Simulation summary

According to mTASK, the (110) surface of AuZn4Ga in P4/mmm (4.8 Å film) (remark: doubtful) has a vacuum work function of 4.05 eV.